Simulation summary

Calculations on XeBr$_{2}$ (I4/mmm) with r²SCAN+D4 yield a wavenumber of the lowest-lying optical phonon at the Brillouin zone centre (negative if imaginary) of 47.19 cm⁻¹, an average electronic part of the relative permittivity of 2.730, a direction-averaged n(0) of 1.652 and a n$_{e}$ − n$_{o}$ of 0.521.

With PBEsol+U+SOC, we obtain for CuAl$_{3}$P$_{2}$Se$_{2}$ (P$\bar{4}$m2) a wavenumber of the lowest-lying optical phonon at the Brillouin zone centre (negative if imaginary) of 63.00 cm⁻¹.

With GAM, we obtain for YHg2Al2 (I4/mmm) a wavenumber of the lowest-lying optical phonon at the Brillouin zone centre (negative if imaginary) of 52.10 cm⁻¹.

Calculations on ordered Rb$_{2}$MgSn$_{0.5}$Si$_{0.5}$ (Amm2) with GGA-PBEsol yield a wavenumber of the lowest-lying optical phonon at the Brillouin zone centre (negative if imaginary) of 43.98 cm⁻¹.

With PET-OMat-S (machine-learned potential), we obtain for PdCo$_{2}$B (Cmcm) a wavenumber of the lowest-lying optical phonon at the Brillouin zone centre (negative if imaginary) of 115.9 cm⁻¹.

With MACE-MPA-0 (machine-learned potential), we obtain for TaO2 (I41/a) a wavenumber of the lowest-lying optical phonon at the Brillouin zone centre (negative if imaginary) of 51.69 cm⁻¹.

With PET-OMAD-S (machine-learned potential), we obtain for Cu2HgSnSeS2Te (Cm, monoclinic) a wavenumber of the lowest-lying optical phonon at the Brillouin zone centre (negative if imaginary) of 34.59 cm⁻¹.

With r2SCAN meta-GGA, we obtain for YSb$_{2}$O$_{4}$Cl (P4/mmm) a wavenumber of the lowest-lying optical phonon at the Brillouin zone centre (negative if imaginary) of 72.00 cm⁻¹.

With PET-OMat-S+D3(BJ) (machine-learned potential), we obtain for SbSc$_{3}$Se$_{6}$ (P2$_{1}$/m) a wavenumber of the lowest-lying optical phonon at the Brillouin zone centre (negative if imaginary) of 35.87 cm⁻¹.

With MACE-MPA-0 (machine-learned potential), we obtain for W7Ni (I4/mmm) a wavenumber of the lowest-lying optical phonon at the Brillouin zone centre (negative if imaginary) of 87.09 cm⁻¹.

Calculations on Ag$_{2}$FeGeSe$_{4}$ (Pmn2$_{1}$) with SevenNet-0 (machine-learned potential) (remark: not the ground state) yield a wavenumber of the lowest-lying optical phonon at the Brillouin zone centre (negative if imaginary) of 30.67 cm⁻¹.

With EAM (force field), we obtain for WMo$_{6}$ (I4/mmm) a wavenumber of the lowest-lying optical phonon at the Brillouin zone centre (negative if imaginary) of 87.17 cm⁻¹.

Calculations on Cs2UO2Cl4 (C2/m) (+0.75% biaxial strain in the (001) plane) with r2SCAN meta-GGA yield a wavenumber of the lowest-lying optical phonon at the Brillouin zone centre (negative if imaginary) of 36.11 cm⁻¹, an average electronic part of the relative permittivity of 2.747 and a direction-averaged n(0) of 1.657. Experiment gives unstrained Cs2UO2Cl4 (C2/m) a refractive index of 1.608 (at 589 nm, least principal value).

Calculations on CsKSnF$_{6}$ (P312) with SevenNet-l3i5 (machine-learned potential) yield a wavenumber of the lowest-lying optical phonon at the Brillouin zone centre (negative if imaginary) of 30.46 cm⁻¹.

Calculations on Mn$_{2}$Pb$_{3}$Se$_{3}$Te$_{2}$ (R$\bar{3}$m) with PET-OMat-S (machine-learned potential) yield a wavenumber of the lowest-lying optical phonon at the Brillouin zone centre (negative if imaginary) of 23.14 cm⁻¹.

With SevenNet-l3i5 (machine-learned potential), we obtain for Ge$_{2}$Te$_{2}$Se (Cmc2$_{1}$) (remark: doubtful: it relaxed to a cell whose proportions differ from the given one's by over 8%) a wavenumber of the lowest-lying optical phonon at the Brillouin zone centre (negative if imaginary) of 26.10 cm⁻¹.

With PET-OMat-S (machine-learned potential), we obtain for Ti$_{2}$PtNi (P2$_{1}$/m) a wavenumber of the lowest-lying optical phonon at the Brillouin zone centre (negative if imaginary) of 72.14 cm⁻¹.

With MACE-MPA-0 (machine-learned potential), we obtain for perovskite MgGeO$_{3}$ a wavenumber of the lowest-lying optical phonon at the Brillouin zone centre (negative if imaginary) of -57.48 cm⁻¹.

With PET-OMat-S (machine-learned potential), we obtain for AgAu$_{8}$In$_{3}$ (R3m) a wavenumber of the lowest-lying optical phonon at the Brillouin zone centre (negative if imaginary) of -46.43 cm⁻¹.

Calculations on Ni$_{6}$Al$_{5}$Si (Cmmm) with SevenNet-l3i5 (machine-learned potential) yield a wavenumber of the lowest-lying optical phonon at the Brillouin zone centre (negative if imaginary) of 75.75 cm⁻¹.

With PET-OMat-S (machine-learned potential), we obtain for IrPd$_{3}$ (Pm$\bar{3}$m) a wavenumber of the lowest-lying optical phonon at the Brillouin zone centre (negative if imaginary) of 124.7 cm⁻¹.

Calculations on Ta$_{3}$W$_{2}$Mo (Cmmm) with EAM (force field) yield a wavenumber of the lowest-lying optical phonon at the Brillouin zone centre (negative if imaginary) of 82.01 cm⁻¹.

Calculations on Ba$_{2}$CN$_{2}$Cl$_{2}$ (C2/m) with GGA-PBEsol yield a wavenumber of the lowest-lying optical phonon at the Brillouin zone centre (negative if imaginary) of 67.00 cm⁻¹.

With PET-OMat-S (machine-learned potential), we obtain for La$_{2}$AgAuSn$_{4}$ (Amm2) a wavenumber of the lowest-lying optical phonon at the Brillouin zone centre (negative if imaginary) of 20.39 cm⁻¹.